Crystal, System, Theory, Remark, Harmonic frequency ω [1/cm]
Q³ α-cristobalite SiO2(101) surface (4.9 SiOH nm⁻²), "band of the Si-O stretch of OH bonded to Hf and Si (one mode per cell) at the reacting site after the step Hf-O-H* + SiH3(NiPr2) → Hf-O-SiH3* + HNiPr2 (earlier: HfCl4 binds at O-H and loses Cl as HCl, then H2O replaces the grafted group's Cl with OH, releasing HCl (three times)), 1.6 nm² cell", rev-vdW-DF2, such values missed their lab check in r2SCAN+rVV10; the product may have lower forms, 822